formula, system, method, remark, scatter (1σ) of the core-level O 1s binding-energy shift (over 24 sites) [eV]
low-density non-crystalline InGaZnO₄ (mass density 5.53 g/cm³), O atom (of those within 4 Å) whose 1s level changes most at an O vacancy holding one H (charge +1), HSE06 ΔSCF on r²SCAN geometries, not checked against measurements; a learned potential made the glass; some sites aren't minima in HSE06; some sites include a lasting rearrangement of the glass, 0.54